Compound, Space group, Case, Method, Remark, Result
gaseous HfCl4(NHMe2)⁺, -, "doublet, in loosely held pieces, cation of: tetrachloro(dimethylamine)hafnium", ωB97X-D3(BJ), -, E_ZPE 2.626 eV
(0001) face of beta-Si3N4 carrying 6.0 NH2 sites and 6.0 NH sites per nm², -, "band of the wag of NH2 bonded to Mo (mixed with the Mo-N stretch of NH2 bonded to Mo; one mode per cell) at the reacting site after the step N-MoCl4* + NH3 → N-MoCl3(NH2)* + HCl (earlier: MoCl5 binds at N-H and loses Cl as HCl; one surface proton had also moved), 1.5 nm² cell", r2SCAN+rVV10, "such values missed their lab check in r2SCAN+rVV10; the product may have lower forms; less sure, as it couples to atoms that were held", harmonic frequency 507 1/cm; vibrational wavenumber in the harmonic approximation with hydrogen exchanged for deuterium 397 1/cm
gas-phase dissociative electron attachment e⁻ + CrO2HEt → CrO2H⁻ + C2H5, -, -, PBE0-D3(BJ)//ωB97X-D3(BJ), not checked against measurements; the double hybrid and the other functionals disagree, minimum energy thermochemically required for the reaction at 0 K -0.87 eV
"Ir(111), with a quarter layer of O in fcc hollows (2×2)", -, "Cl atom (in Cl5W; bonded to W; Cl-W 2.25 Å; one of 2 alike) of reacted WCl6 (split into Cl5W (on Ir and O) and Cl (on Ir)), coverage 0.98 per nm²", PBEsol ΔSCF on r2SCAN+rVV10 geometries, not checked against measurements; other products may be lower, Cl 2p3/2 core-electron binding energy shift (ΔCEBE) relative to Cl bound to W in an isolated WCl6 molecule once the adsorbate-free substrate's work function is added -1.82 eV
dissociation of adsorbed CHNH into adsorbed CNH and H on Ni(111), -, -, r2SCAN+rVV10//rev-vdW-DF2, not checked against measurements, ΔE_rxn (species adsorbed separately) 0.00 eV
"CHCCCHC(ads) → CHCC(ads) + CHC(ads) on C49-TiSi2(021) (Si termination, a < c < b)", -, -, harmonic transition-state theory on optB88-vdW//rev-vdW-DF2, the same calculation in rev-vdW-DF2 missed its lab check on barriers, "lg(k_rev/s⁻¹) at 300 °C, site-normalised, unit coverages 4.5"
amorphous oxide of In and Ga in the atomic ratio 1:1, -, "O atom (bonded to 2 In and 1 Ga; 2.81 Å from the defect) at interstitial H (charge +1; as a hydroxyl; nearest metals Ga at 2.4 Å, Ga at 2.5 Å, In at 2.5 Å, In at 2.6 Å and Ga at 3.1 Å)", DFT (r2SCAN), "not checked against measurements; a learned potential made the glass; without the cell's charged background, about 0.2 eV higher per unit of positive charge; with the core hole its sign may differ", initial-state ΔBE(O 1s) vs. the O mean in the defect-free film 0.00 eV; change in the atom's initial-state O 1s binding energy on introducing the defect 0.22 eV
SiF2 on Ru(0001)-(1×1)-H with H in fcc hollow sites, -, "coverage 0.99 per nm², intact", vdW-DF2, not checked against measurements; a bond of the surface opens, "energy of adsorption, negative when adsorption is favorable -1.22 eV"
Al(CH3)F2* on γ-TiAl(110) with Al termination, -, -, RPBE//rev-vdW-DF2, the same calculation in rev-vdW-DF2 missed its lab check, "E_ad (negative = bound) -1.28 eV; E_form using solid Al and CH4, HF and H2 gases as references -3.16 eV"
intermediate of the gas-phase ligand exchange Mo(N(CH3)2)4 + Al(CH3)2Cl → Mo(N(CH3)2)3Cl + Al(N(CH3)2)(CH3)2, -, "singlet, with both the old and the new bonds", ωB97X-D3(BJ), -, distance between the Al and N atoms that become bonded in the reaction 1.94 Å; Mayer bond order of the new Al–N bond made by the reaction 0.56
m-zirconium(IV) oxide, -, "C_i center, charge +2, C1 symmetry", HSE06 at r2SCAN's lattice, -, average distance between the defect C atom and 2 neighboring O atoms 1.307 Å
"e + CoF(CO) → CO + CoF+ + 2e (dissociative ionization, gas phase)", -, -, PBE0-D3(BJ)//ωB97X-D3(BJ), not checked against measurements, minimum energy thermochemically required for the reaction at 0 K 10.67 eV
wurtzite beryllium monoxide, -, "H_O center, charge -1, H relaxed off the site, like an interstitial beside a vacancy, no free-carrier scattering, 1e20 defects/cm³", HSE06 (partly with r2SCAN force constants) + T-matrix and Boltzmann transport, the same calculation in r2SCAN missed its lab check on dopants that give free carriers; the defect's scattering is probably a little low, lattice thermal conductivity perpendicular to the c axis at 300 K 165 W m⁻¹ K⁻¹; c-axis lattice thermal conductivity κ_L at 300 K 172 W m⁻¹ K⁻¹
a free-standing (101) film of 5 cation layers cut from tetragonal (P42/nmc) HfO2, -, "indexed on a 3.6 × 3.6 × 5.2 Å cell, with 1 × (O added as a peroxide) on each face per 45 Å² cell", one-shot HSE06 on r2SCAN+rVV10 orbitals and geometries, not checked against measurements, "surface energy (mean of both faces, relative to the crystal and free O2 at 0 K) 1.19 J/m^2; E − E_ref (ref.: bulk monoclinic P21/c with isolated O2 at 0 K) 488.4 meV per cation; ΔE_bulk of the parent phase relative to the m-phase (P21/c) 155.5 meV per cation; E_ads per O bound as peroxide (vs. bare film + O2, negative if favorable) -0.027 eV; ionisation energy change ΔIE from the bare film (bulk band-edge reference, two-face average) 0.60 eV"
gas-phase reaction WCl6 + H2 → WHCl5 + HCl, -, -, ωB97M(2)//PBE0-D3(BJ), not checked against measurements, "heat of reaction at 298 K (ΔH, negative if exothermic) 68.2 kJ/mol"
Mo(111) with an adlayer of F atoms, -, 1.2 nm² cell, rev-vdW-DF2, -, work function for an areal density of 0.8 adsorbates per nm² 4.62 eV; average Bader charge per adsorbate at a coverage of 0.8 nm⁻² -0.65 e; work function for an areal density of 2.5 adsorbates per nm² 4.51 eV; average Bader charge per adsorbate at a coverage of 2.5 nm⁻² -0.72 e; work function for an areal density of 5.8 adsorbates per nm² 5.23 eV; average Bader charge per adsorbate at a coverage of 5.8 nm⁻² -0.69 e
NiAl (nickel monoaluminide), "Pm-3m, #221", "Pd substituting for Ni at the (112) antiphase boundary, with a shift of 1/2[11-1]", PBEsol on r2SCAN geometries, not checked against measurements, segregation energy at the site closest to the fault plane (negative = bound) -0.297 eV
adsorbed CF2 on an unsupported MoS2 monolayer, -, "coverage 0.72 per nm², intact", r2SCAN+rVV10, -, "adsorbate charge state from Bader charge analysis (net charge, electron gain negative) -0.02 e; adsorption-induced vacuum level shift -0.06 eV"
Langmuir–Hinshelwood reaction between MoCl5* and H* giving MoCl4* and HCl* on Mo/N-terminated beta-Mo2N(001), -, -, harmonic transition-state theory on RPBE//rev-vdW-DF2, "only an estimate, as no saddle converged; further bonds break past the saddle", "log10 of the site-normalized forward rate constant in s⁻¹ at unit coverages, 200 °C -6.3; log10 of the site-normalized forward rate constant in s⁻¹ at unit coverages, 300 °C -2.6; log10 of the site-normalized forward rate constant in s⁻¹ at unit coverages, 400 °C 0.0; lg(k_rev/s⁻¹) at 300 °C, site-normalised, unit coverages 5.0"
gas-phase reaction RhBr → Rh + Br, -, -, PBE0-D3(BJ), not checked against measurements; spin-orbit coupling is treated only roughly; a ground state's spin is unsure, "bond dissociation enthalpy (BDE) at 298 K 331.2 kJ/mol; ΔrS(298 K, 1 bar) 94 J/(mol K)"
pyrrole adsorbed on bare anatase TiO2(101), -, "coverage 0.86 per nm², intact", HSE06-D3//r2SCAN+rVV10, -, "energy of adsorption, negative when adsorption is favorable -0.94 eV"
cubic diamond (carbon), -, K_i center, DFT (r2SCAN), this charge state isn't settled, Bader charge on K for defect charge state q = -1 0.48 e; Bader charge on K for defect charge state q = -2 0.48 e
HCHO on the mixed hafnium/nitrogen-terminated HfN (100) surface, -, -, RPBE//rev-vdW-DF2, the same calculation in rev-vdW-DF2 missed its lab check; the program warned about an electronic state, E_ad (negative = bound) -1.87 eV; formation energy w.r.t. CH4(g) + H2O(g) + H2(g) 0.50 eV
melt-quenched amorphous InGaZnO4 (quench rate 270 K/ps), -, "In atom (with a share of the trapped electrons; neighbours O at 2.17, 2.23, 2.35 and 2.37 Å; nearest metal Ga at 2.71 Å; 1.99 Å from the defect) at an O vacancy (charge 0; the missing O was bonded to 1 In and 2 Ga; nearest metals Ga at 1.7 Å, In at 2.0 Å, Ga at 2.1 Å, Ga at 3.0 Å and Zn at 3.3 Å)", HSE06 ΔSCF on r2SCAN geometries, not checked against measurements; a learned potential made the glass, In 3d core-level shift (CLS) from the mean In binding energy in the pristine film -0.19 eV